First-principles data

1. PtTeCl2 (P-1), sheet, 4 layers: N12-SX IP 7.28 eV
2. In₂AlNAs₂(1 0 0) surface (#119), 4.0 Å thin film: PBEsol IP 4.77 eV